Task: estimate the r2SCAN result for K₂B₄N₄S [P6₃/mmc, hexagonal].
Answer: mass density 1.85 g/cm³ and E_coh per atom 5.72 eV/atom

Task: estimate the r2SCAN+rVV10 result for BiHgO₂Cl [C2/c, monoclinic].
Answer: mass density 8.24 g/cm³, energy relative to competing phases 46 meV per atom and E_coh per atom 3.10 eV/atom

Q: What does r2SCAN+rVV10 give for Mg₂BeCl₆ [P-31m, trigonal]?
A: The mass density is 2.42 g/cm³ and the E_coh per atom is 3.65 eV/atom.

Task: estimate the r2SCAN result for Sr₂GaTaO₆ [I4/m, tetragonal].
Answer: mass density 7.07 g/cm³, energy relative to competing phases -35 meV per atom and E_coh per atom 6.19 eV/atom

Q: What does r2SCAN+rVV10 give for Zn₃As₂O₆ [Pbam, orthorhombic]?
A: The mass density is 4.36 g/cm³, the energy relative to competing phases is -11 meV per atom and the E_coh per atom is 4.10 eV/atom.
As measured, it has a density of 4.27 g/cm³ (reinerite, specific gravity).

Q: What does r2SCAN+rVV10 give for Ba₂CdCl₂F₄ [Ccce, orthorhombic]?
A: The mass density is 5.02 g/cm³ and the E_coh per atom is 4.58 eV/atom.

Task: estimate the r2SCAN result for AcOs₂B₂ [Fddd, orthorhombic].
Answer: mass density 13.09 g/cm³, energy relative to competing phases -90 meV per atom, E_coh per atom 6.87 eV/atom and DOS(E_F) 0.33 per eV per atom

Task: estimate the r2SCAN+rVV10 result for WPt [Pmma] (no spin).
Answer: mass density 20.81 g/cm³, E_coh per atom 7.51 eV/atom and DOS(E_F) 0.59 per eV per atom